Simulation summary

interstitial B at the Σ3 (111)[1-10] symmetric tilt grain boundary in CsCl-type RuAl (solute coverage of 1.62 nm⁻²) was studied in r²SCAN (remark: not checked against measurements), where its segregation energy from the same sort of site in bulk RuAl (negative if bound) (most stable site) equals -0.14 eV.